DFT results

## Hf2Zr2VN5 (#12)
GGA-PBEsol results
longitudinal sound speed in the polycrystalline material: 6.922 km/s
polycrystalline transverse sound velocity: 3.980 km/s
elastic Debye temperature θ_D: 590.4 K

## LaZn3N3 (P63/mmc), Cu substituting for Zn (4-fold site), 1 in 18
r²SCAN results
ΔE_sub: 1.69 eV

## InGa3Al2As6 (C2), (100) surface, 6.1 Å film
GGA-PBEsol results
valence band maximum below the vacuum level: 5.24 eV

## CdZnGeO4 (#8), neutral Va_Cd (5-fold site), supercell of 28 atoms
GGA-PBEsol results
net spin magnetic moment per cell: 2 μB
largest single-site spin moment (m_max): 0.338 μB